Calculated properties

* In3SnBr5 (P21/m), (001) surface: r2SCAN+rVV10 ionization potential 5.78 eV
* LiTl2InCl6 (Fm-3m): HSE calculated least direct gap 4.45 eV
* Cs2HgF4 (I4/mmm): r²SCAN density-of-states mass of the electrons 0.64 mₑ, electron mass in the lightest direction 0.60 mₑ, electron mass in the heaviest direction 0.79 mₑ, electrons' distance to the next band at their edge 4.09 eV, density-of-states mass of the holes 2.63 mₑ, hole mass in the lightest direction 0.75 mₑ
* LiLaTe2 (R-3m): r2SCAN+rVV10 net magnetic moment 0.00 μB per atom